Within PET-OMAD-S (machine-learned potential), HfVSiGe [Pmm2] is found to have a bulk modulus K of 136 GPa.

Within DFT-PBE, body-centered cubic Mo is found to have a bulk modulus K of 259 GPa. When it is measured, the bulk modulus is 261 GPa (bcc).